Q: What does HISS give for an O self-interstitial in monoclinic Ga$_{2}$O$_{3}$ (total magnetic moment 1 μB for q = -1 and 0 μB for q = -2, metastable configuration at q = -2) (remark: one charge is never the lowest (negative U); the host also self-traps holes; such values missed their lab check)?
A: The vertical emission energy if radiative (hole capture at charge -2) is 1.43 eV.